At the r²SCAN level, monoclinic Zr8Te2S (C2/m, monoclinic) shows a C_abs/V of a small sphere in water (400–700 nm) of 14 μm²/μm³ and a C_abs/V of a small sphere in water (700–1350 nm) of 5.0 μm²/μm³.
According to r²SCAN, tetragonal CaCrNiP2 (I-4m2, tetragonal) has a C_abs/V of a small sphere in water (400–700 nm) of 17 μm²/μm³ and a C_abs/V of a small sphere in water (700–1350 nm) of 7.2 μm²/μm³.
At the r²SCAN level, orthorhombic TiCoIn (Cmcm, orthorhombic) shows a C_abs/V of a small sphere in water (400–700 nm) of 9.2 μm²/μm³ and a C_abs/V of a small sphere in water (700–1350 nm) of 4.6 μm²/μm³.
At the r²SCAN level, Sc4Rh5Ga (P4/mmm) shows a C_abs/V of a small sphere in water (400–700 nm) of 20 μm²/μm³ and a C_abs/V of a small sphere in water (700–1350 nm) of 6.1 μm²/μm³.
According to r²SCAN, LaRu2Ga5 (Immm) has a C_abs/V of a small sphere in water (400–700 nm) of 19 μm²/μm³ and a C_abs/V of a small sphere in water (700–1350 nm) of 5.8 μm²/μm³.
According to r²SCAN, tetragonal HoCo2Si2 (I4/mmm, tetragonal) has a C_abs/V of a small sphere in water (400–700 nm) of 18 μm²/μm³ and a C_abs/V of a small sphere in water (700–1350 nm) of 6.9 μm²/μm³.
According to r²SCAN, tetragonal La2Pd9Ag (P4/mmm, tetragonal) has a C_abs/V of a small sphere in water (400–700 nm) of 13 μm²/μm³ and a C_abs/V of a small sphere in water (700–1350 nm) of 6.1 μm²/μm³.
According to r²SCAN, Nb3GeC2 (P63/mmc) has a C_abs/V of a small sphere in water (400–700 nm) of 17 μm²/μm³ and a C_abs/V of a small sphere in water (700–1350 nm) of 4.4 μm²/μm³.